We ran r2SCAN meta-GGA on the (001) surface of Ti4N5 (space group I4/m) and found that its r2SCAN-calculated energy of nondissociative adsorption of H2 is -0.09 eV. When the As3RbSn3 (001) surface (space group #62) is calculated with r2SCAN meta-GGA, the r2SCAN-calculated energy of nondissociative adsorption of H2 is -0.06 eV. When the (10-110) surface of Ti5CO2N2 (space group R-3m) is calculated with r2SCAN meta-GGA, the r2SCAN-calculated energy of nondissociative adsorption of H2 is -0.20 eV. When the CaGa4Ni (010) surface (space group #63) is calculated with r2SCAN meta-GGA, the r2SCAN-calculated energy of nondissociative adsorption of H2 is -0.13 eV. We ran r2SCAN meta-GGA on the gamma-In2Se3 (11-20) surface and found that its r2SCAN-calculated energy of nondissociative adsorption of H2 is -0.07 eV. We ran r2SCAN meta-GGA on the (001) surface of TlAc4Te3 (space group I4/mmm) and found that its r2SCAN-calculated energy of nondissociative adsorption of H2 is -0.15 eV. We ran r2SCAN meta-GGA on the Ge2Sc (111) surface (space group #63) and found that its r2SCAN-calculated energy of nondissociative adsorption of H2 is -0.19 eV. When the (110) surface of Ni5InAl4 (space group P4/mmm) is calculated with r2SCAN meta-GGA, the r2SCAN-calculated energy of nondissociative adsorption of H2 is -0.06 eV.